Computed values

compound; symmetry; system; theory; remark; result
orthorhombic Hf0.5Zr0.5O2(100) film on an amorphous SiO2 substrate; -; "O atom (bonded to 2 Zr at 2.02 to 2.11 Å and 1 Hf at 2.13 Å; 3.2 Å from the defect's centre; 1.9 Å into the orthorhombic Hf0.5Zr0.5O2 from the interface) at an O vacancy (charge -2; 0.3 Å into the orthorhombic Hf0.5Zr0.5O2 from the interface) in a stack"; r2SCAN ΔSCF on HSE06 geometries; "atoms' shifts narrowly missed their lab check; one small model of the interface; the alloy is an ordered stand-in"; O 1s core-level shift (CLS) referenced to the same atom in the defect-free cell -0.55 eV
MoO2Cl2 + B → MoO2Cl + BCl reaction with all species adsorbed on Mo(321); -; -; RPBE//rev-vdW-DF2; only an estimate, as no saddle converged; ΔE‡ from the separately adsorbed reactants 1.24 eV
In-Ga-Zn oxide (amorphous, 4:2:3 metal atomic ratio); -; "O atom (bonded to 2 In, 1 Ga and 1 Zn; 2.47 Å from the defect) at an O vacancy holding one H (charge +1; as H on metal; the missing O was bonded to 2 In and 2 Zn; nearest metals Zn at 1.8 Å, Zn at 1.9 Å, In at 2.0 Å, In at 2.6 Å and In at 3.7 Å)"; LAK on r2SCAN geometries; "such values missed their lab check; a learned potential made the glass"; electric quadrupole coupling constant C_Q of the O-17 nucleus -1.88 MHz
hydroxylated m-ZrO2(-111) with 4.5 bridging OH/nm²; -; reaction Ru(EtCp)(NC4H4) → Ru(NC4H4)* + EtCp* (Ru(EtCp)(NC4H4) = (ethylcyclopentadienyl)(pyrrolyl)ruthenium), 1.33 nm² cell; r2SCAN+rVV10; not checked against measurements; ΔE_rxn (separated reactants → adsorbed products) 1.16 eV
dissociation of adsorbed HCl into adsorbed Cl and H on Ir(111) with 5.8 preadsorbed CO per nm²; -; 1.03 nm² cell; rev-vdW-DF2; "this method missed its lab check on clean surfaces' barriers; any barrier to entering the layer is left out"; TS energy vs. gas-phase reactant -0.21 eV
hydroxylated (101) face of α-cristobalite SiO2 with 4.9 OH nm⁻² present as single silanols; -; "band of the rock of CH3 bonded to N (the 2nd highest in wavenumber of 3 such; 2 modes per cell) at the reacting site before the step O-Hf(C5H5)(NMe2)2* → O-HfH(C5H5)(NMe2)* + MeN=CH2 (earlier: HfCp(NMe2)3 binds at O-H and loses NMe2 as HNMe2), 1.6 nm² cell"; rev-vdW-DF2; not checked against measurements; integrated IR absorption intensity per cell, polarised along the surface normal 12 km/mol
gas-phase ion-pair formation e⁻ + RuCpMe(CO) → RuMe(CO)⁺ + Cp⁻ + e⁻; -; -; r2SCAN-D4//ωB97X-D3(BJ); not checked against measurements; thermochemical threshold at 0 K 9.49 eV
two-atom system of uncharged Ne and Mn in free space; -; lowest electronic state found, spin-unrestricted; scalar-relativistic ωB97M-V; unlike r2SCAN's; "difference between the numbers of majority- and minority-spin electrons at 0.3 Å 1; difference between the numbers of majority- and minority-spin electrons at 0.45 Å 1; difference between the numbers of majority- and minority-spin electrons at 0.8 Å 1"
wurtzite Al0.83Sc0.17N with Lu on 16.7% of the cation sites; -; stress-free, one quasi-random Al32Sc8Lu8N48 cell, lowest unconstrained path found for polarization reversal in 48 formula units; r2SCAN+rVV10; not checked against measurements; energy barrier to polarisation reversal, ΔEb 59.8 meV per formula unit
adsorption structure of HBr on bare, non-hydroxylated β-Ga2O3(010); -; coverage 0.73 per nm², intact; r2SCAN+rVV10; "the surface is metastable, as it has a lower form; at best metastable, as a reacted form is lower in r2SCAN+rVV10"; "min. d(Br–Ga), adsorbate Br to surface Ga 2.63 Å; largest change in Br-H bond length on adsorption 0.014 Å"
dissociation of gaseous PO(OH)2⁻ into PO(OH) and OH⁻; -; -; ωB97M-V//ωB97X-D3(BJ); not checked against measurements; reaction energy for dissociation at 0 K 3.01 eV
monoclinic HfO2; P21/c; Ba on Hf's site next to N on O's site, charge +2, at a 3-fold site of O, C1 symmetry, atom: the defect's N, with 2 O, 2 Hf and 1 Ba as neighbours; r²SCAN; -; "on-site IFC along the stiffest principal axis (rest of the lattice fixed) 43.6 eV/Å²; on-site force constant along the intermediate principal axis (all other atoms fixed) 24.4 eV/Å²; on-site force constant along the softest direction (all other atoms fixed) 5.65 eV/Å²"
a-InGaZnO4 model prepared by cooling at 270 K/ps; -; O atom (neighbours Ga at 1.95 Å (which has 5 O), Zn at 1.98 Å (4 O), Zn at 2.10 Å (5 O), In at 2.37 Å (6 O)), defect-free, quenched sample 4, 1 eV broadening, energy scale calibrated to ZnO's measured peak; r2SCAN with a full core hole; "such values missed their lab check; a learned potential made the glass"; "O K-edge XANES onset energy at σ = 0.25 Mb 532.12 eV; spectral centroid Ec of the oxygen K-edge absorption in the range 528 to 548 eV 538.15 eV; O K-edge XAS peak position (1st of 3 peaks) 533.6 eV; photon energy of O K-edge absorption peak 2 of 3 536.7 eV; hν at O K-edge XAS peak 3 of 3 540.5 eV"
surface reaction Al(CH3)3(ads) + RhCl(CO)2(ads) → Al(CH3)3Cl(ads) + Rh(CO)2(ads) on Rh(111); -; -; harmonic transition-state theory on rev-vdW-DF2; "this method missed its lab check on barriers; only an estimate, as no saddle converged"; "log10 of the forward rate coefficient in s⁻¹ per surface site at 200 °C, for unit coverages of the reactants 1.6; log10 of the forward rate coefficient in s⁻¹ per surface site at 300 °C, for unit coverages of the reactants 3.7; log10 of the forward rate coefficient in s⁻¹ per surface site at 400 °C, for unit coverages of the reactants 4.8"
H-covered Cu(100) at a coverage of 3.9 H atoms/nm², starting from the clean surface; -; reaction H(g) → H(surface), 1.01 nm² cell; r2SCAN+rVV10; this method missed its lab check; mean energy change of the reaction on going from zero to this coverage -2.60 eV
the gas-phase ion-pair formation e⁻ + isoprene → CH2CHC(CH2)2⁺ (rearranged) + H⁻ + e⁻; -; parent molecule: 2-methyl-1,3-butadiene; r2SCAN-D4//ωB97X-D3(BJ); not checked against measurements; thermochemical threshold at 0 K 10.91 eV
gas-phase DI process e⁻ + IrH(CO)3 → 2e⁻ + IrH(CO)2⁺ + CO; -; -; r2SCAN-D4//ωB97X-D3(BJ); not checked against measurements; thermochemical threshold at 0 K 10.51 eV
B31 nickel monosilicide; -; Si-vacancy-assisted migration of Si-site P, path: the lowest for long-range travel; PBEsol; "a rival form or path lies close; not checked against measurements"; "activation energy for migration under hydrostatic strain, volume change -1.5% 1.688 eV; activation energy for migration under hydrostatic strain, volume change +1.5% 1.507 eV; diffusion barrier at -2% equibiaxial strain in the (001) plane 1.724 eV; diffusion barrier at +2% equibiaxial strain in the (001) plane 1.415 eV; migration barrier Em, uniaxially stressed along [100] to -1% strain 1.651 eV; migration barrier Em, uniaxially stressed along [100] to +1% strain 1.538 eV"
Si(100)-(2×1), with one NH2 and one H on each dimer, and every NH2 on the same side of the row; -; "band of the bend of SiH bonded to three Si (mixed with the Si-N stretch of NH2 bonded to Si; 7 modes per cell) at the reacting site after the step N-H* + HfCl4 → N-HfCl3* + HCl, 1.2 nm² cell"; PBEsol; "the product may have lower forms; less sure, as it couples to atoms that were held"; harmonic band position averaged over modes with intensities as weights 583 cm-1
gallium zinc oxide (amorphous, 1 Ga per 2 Zn); -; "O vacancy (charge +1; the missing O was bonded to 4 Zn; nearest metals Zn at 1.8 Å, Zn at 2.2 Å, Zn at 2.2 Å, Zn at 2.5 Å and Zn at 3.3 Å)"; HSE06 on r2SCAN geometries; "not checked against measurements; a learned potential made the glass; it may ionize in a larger cell; this form is never the stable one in HSE06"; "In, Ga and H hyperfine-induced ESR width (SD of the full spectrum about its centre) 4.5 mT; overall ESR hyperfine broadening from In, Ga and H nuclei (standard deviation σ, single dominant nucleus excluded) 2.5 mT; participation ratio (PR) of the spin density as a fraction of a roughly 160-atom cell 0.076"
structurally rearranged OH-functionalized amorphous Ta2O5 that has adsorbed 0.8 HF molecules per square nanometer; -; 1.27 nm² cell; RPBE//r2SCAN+rVV10; one patch of a glass that a learned potential made; vacuum level offset between the modified and unmodified surfaces (modified minus unmodified), referenced to the bulk-like region of the slab 0.31 eV
the reaction CH2NH* → CHNH* + H* on N-terminated ε-TaN(10-11); -; -; rev-vdW-DF2; not checked against measurements; ΔE_rxn (species adsorbed separately) -0.63 eV
gas-phase ligand-exchange TS for SiH3N(CH3)2 + AlCl3 → SiH2ClN(CH3)2 + AlHCl2; -; singlet path; ωB97X-D3(BJ); -; "length of the Si-H bond being cleaved 1.77 Å; order of the breaking silicon-hydrogen bond from Mayer analysis 0.39; length of the Al-Cl bond being cleaved 2.19 Å; order of the breaking aluminum-chlorine bond from Mayer analysis 0.81; distance between the Si and Cl atoms of the bond being made 2.48 Å; Mayer bond order (MBO) of the Si–Cl bond being formed 0.48"
parallel bilayer of PtS2 on HfS2 midway between AbC AbC and AbC BcA stacking; -; sites lettered from the bottom, anions in capitals, strained to a common lattice; optB86b-vdW; "not checked against measurements; sensitive to the choice of valence shells"; "E_rel (reference: AbC AbC stacking) 31.89 meV per unit cell; perpendicular distance between facing atomic planes of neighbouring layers 3.053 Å"
an isolated pair of neutral Zr and Mo atoms; -; lowest electronic state found, spin-unrestricted; scalar-relativistic MP2; unlike r2SCAN's; difference between the numbers of majority- and minority-spin electrons at 2 Å 0.00
reaction (Cp)* → cyclo[CCHCHCHCH]* + H* on Al/Ni-terminated NiAl(110) precovered with 12.8 Al per nm²; -; 0.94 nm² cell; r2SCAN+rVV10//rev-vdW-DF2; the same calculation in rev-vdW-DF2 missed its lab check on clean surfaces' barriers; "reverse barrier referenced to the products adsorbed separately 1.27 eV; transition-state energy relative to that on the clean surface, both referenced to the gas phase 0.62 eV"
an isolated pair of neutral Mn and Rh atoms; -; lowest electronic state found, relative to the separate atoms; scalar-relativistic LDA; not checked against measurements; "interatomic potential at 1.2 Å 33.57 eV; interatomic potential at 1.3 Å 17.80 eV; interatomic potential at 1.4 Å 8.606 eV; interatomic potential at 1.5 Å 3.387 eV; interatomic potential at 1.6 Å -0.224 eV; interatomic potential at 1.8 Å -3.364 eV"
IrAl; Pm-3m, no. 221; F interstitial, under 1 bar each of HF and H2, if no compound forms; r2SCAN+rVV10 on rescaled r2SCAN geometries; "not checked against measurements; the real crystal is probably full of vacancies, unlike this ideal one"; "base-10 logarithm of the solid solubility of fluorine at 100 °C in atoms per matrix atom -67.5; base-10 logarithm of the solid solubility of fluorine at 400 °C in atoms per matrix atom -39.2; base-10 logarithm of the solid solubility of fluorine at 800 °C in atoms per matrix atom -26.0"
polar orthorhombic (Pca21) Hf0.5Zr0.5O2 with Ca on 6.25% of the cation sites and compensating vacancies on 3.12% of the O sites; -; (111) film at +2% biaxial strain, one quasi-random Hf15Zr15Ca2O62 cell, single domain, axis 1 the long one and 3 along the polarization as counted from fluorite; PBEsol; not checked against measurements; "second-order elastic constant C11 270 GPa; second-order elastic constant C22 347 GPa; second-order elastic constant C33 354 GPa; second-order elastic constant C23 115 GPa; second-order elastic constant C13 86 GPa; second-order elastic constant C12 110 GPa"
reaction Mo(Cp)* + H* → Mo* + CpH* on Si-terminated Mo3Si(110); -; -; optB88-vdW//rev-vdW-DF2; this method puts whole depositions too far uphill; ΔE_rxn (species adsorbed separately) 1.72 eV
gaseous Rh(thd)(CO)2; -; name: dicarbonyl(2,2,6,6-tetramethyl-3,5-heptanedionato)rhodium; binary-encounter-Bethe (BEB) theory on Hartree-Fock orbitals with an ωB97M-V threshold; "not checked against measurements; Hartree-Fock's electronic state may differ from DFT's"; "electron collisional ionisation rate coefficient in a Maxwellian plasma with kT_e = 2 eV 7.2e-16 m³/s; electron collisional ionisation rate coefficient in a Maxwellian plasma with kT_e = 3 eV 5.8e-15 m³/s; electron collisional ionisation rate coefficient in a Maxwellian plasma with kT_e = 5 eV 4e-14 m³/s; electron collisional ionisation rate coefficient in a Maxwellian plasma with kT_e = 10 eV 2.3e-13 m³/s"
polar orthorhombic (Pca21) ZrO2 with Sr on 3.12% of the cation sites and compensating vacancies on 1.56% of the O sites; -; clamped to the polar phase's (001) plane at +1% biaxial strain, in its own lowest orientation, one quasi-random Zr31SrO63 cell; r2SCAN+rVV10; not checked against measurements; energy relative to the polar orthorhombic Pca2_1 film -5.4 meV per formula unit